Computed values

We ran PBEsol on r²SCAN+rVV10 geometries on a vacuum-separated HfO2 (011) slab containing 8 cation planes and constructed from the non-centrosymmetric orthorhombic structure (space group Pca2_1) (polar axis ∥ c, surface O-to-F exchange (2 F per O) at a coverage of 3 exchanged O per 37 Å² on each face) (remark: not checked against measurements; includes the effect of the field from its faces' net charge) and found that its area-normalized excess energy ΔE/2A (average of both faces, relative to the crystal and free HF and H2O at 0 K) is -0.584 J/m^2 and its energy with respect to the bulk monoclinic (P21/c) phase and isolated HF and H2O molecules at 0 K is -109.3 meV per cation.
We ran PBEsol on r²SCAN+rVV10 geometries on a vacuum-separated ZrO2 (011) slab containing 8 cation planes and constructed from the non-centrosymmetric orthorhombic structure (space group Pca2_1) (polar c axis, coverage of 4 H2O per 38 Å² on each face) (remark: not checked against measurements; includes the effect of the field from its faces' net charge) and found that its surface excess energy per unit area relative to the parent crystal and gaseous H2O at 0 K, averaged over both sides is -0.432 J/m^2 and its energy with respect to the bulk monoclinic (P21/c) phase and isolated H2O at 0 K is -75.4 meV per cation.
We ran r²SCAN+rVV10 on a vacuum-separated Hf0.5Zr0.5O2 (111) slab containing 8 cation planes and constructed from the non-centrosymmetric orthorhombic structure (space group Pca2_1) (polar c axis, alternating Hf/Zr planes, 4 × (O → 2 F) per 45 Å² surface cell on each side) (remark: not checked against measurements; includes the effect of the field from its faces' net charge) and found that its area-normalized excess energy ΔE/2A (average of both faces, relative to the crystal and free HF and H2O at 0 K) is -0.765 J/m^2, its energy with respect to the bulk monoclinic (P21/c) phase and isolated HF and H2O molecules at 0 K is -96.7 meV per cation and its total-energy change per oxygen atom of the bare film replaced by 2 F, with uptake of HF and release of H2O (exothermic if negative) is -1.786 eV.